First-principles data

Task: estimate the r2SCAN+rVV10 result for Ta_Ti at the 180° domain wall parallel to (100) in the tetragonal phase of BaTiO3 (epitaxially strained to SrTiO3 (a and b fixed), charge state q = +1, defect at fractional coordinates (0.5, 0.5, 0.5) of the non-polar parent cell, one defect per 65 Å² of wall, planar wall motion) (remark: not checked against measurements; uncorrected for its images' field, which can attract the wall).
Answer: barrier for the wall to step through the defect (easier direction) 0.199 eV, barrier for the wall to step through the defect (harder direction) 0.199 eV, highest overall climb for the wall to pass the defect (easier direction) 0.303 eV and highest overall climb for the wall to pass the defect (harder direction) 0.303 eV

Q: What does RPBE give for the CsCl-type NiAl(110) / about 10 Å of melt-quenched Ti3SiN4 / CsCl-type NiAl(110) junction (ground state among 3 small samples only, first-named layer at the bottom, close-packed rows parallel across the stack) (remark: the same calculation in r2SCAN missed its lab check; a learned potential made the glass)?
A: The rigid work of separation (at the weakest rigid cut) is 2.07 J/m², the relaxed work of separation (at the weakest rigid cut) is 1.51 J/m², the rigid work of separation (between the lower NiAl and the Ti3SiN4) is 3.02 J/m² and the rigid work of separation (between the Ti3SiN4 and the upper NiAl) is 2.32 J/m².

Q: What does r2SCAN-D4/SMD//B3LYP-D4 with 12 explicit outer waters give for the aqueous equilibrium [Ga(CH3N5)(OH)(H2O)4]²⁺ + CH2N5⁻ ⇌ [Ga(CH3N5)2(OH)2(H2O)2]⁺ + H2O (ligand, in any protonation state: 5-aminotetrazolate) (remark: the same calculation in ωB97M-V/SMD missed its lab check; the method's mean absolute error on like measurements is 1.9 log units; a structure keeps a stray imaginary mode)?
A: The log10 of the binding constant at 25 °C is 2.2.

Q: What does RPBE//r2SCAN+rVV10 give for the reaction NH2* + H* → NH3(g) (recombinative desorption) at two neighbouring top atoms (Ga-NH2 and Ga-H) on otherwise hydrogen-covered GaN (0001) face with a single Si atom incorporated at the closest equivalent outermost-layer site not directly bonded to the reaction center (H-covered to 0.75 monolayer, 1.05 nm² periodic surface cell) (remark: not checked against measurements; the surface rearranged as it relaxed)?
A: The reaction energy (to the separated products) is 1.97 eV, the reaction energy (to the adsorbed products, before desorption) is 1.06 eV and the desorption energy of the gaseous product is 0.91 eV.

Q: What does rev-vdW-DF2 give for SiCl3I/NiSi2(111) (Si-terminated) (remark: this method missed its lab check)?
A: The adsorption energy (negative if bound) is -0.50 eV and the formation energy (against HCl(g), SiH4(g), HI(g) and H2(g)) is -3.50 eV.

Task: estimate the PBE0-D3(BJ) result for gaseous Hf(NMe2)4(NH3).
Answer: dipole moment 3.81 D, HOMO energy -5.15 eV, theoretical HOMO-LUMO gap 4.55 eV, zero-point energy 950.9 kJ/mol, standard entropy at 298 K 677 J/(mol K) and harmonic wavenumber of the strongest infrared band 2950 cm-1

Q: What does transition-state theory on r2SCAN+rVV10 give for tetrakis(dimethylamido)molybdenum adsorbed on clean Cu(111) (lateral cell area: 0.88 nm²) (remark: crowded by its periodic images)?
A: The Arrhenius activation energy of molecular desorption (250 °C) is 1.76 eV, the log10 of the prefactor of molecular desorption in s⁻¹ (250 °C) is 21.6, the log10 of the rate constant of molecular desorption in s⁻¹ (150 °C) is 0.6, the log10 of the rate constant of molecular desorption in s⁻¹ (250 °C) is 4.7, the log10 of the rate constant of molecular desorption in s⁻¹ (350 °C) is 7.4 and the log10 of the rate constant of molecular desorption in s⁻¹ (450 °C) is 9.3.

Q: What does r2SCAN-D4//ωB97X-D3(BJ) give for electron-impact ion-pair formation from gas-phase SnF2 giving SnF⁺ and F⁻ (remark: not checked against measurements)?
A: The thermochemical threshold energy at 0 K is 9.31 eV.